First-principles data

When C13H17N5OS2Zn in P-1 is calculated with r²SCAN+rVV10, the calculated band gap is 2.50 eV.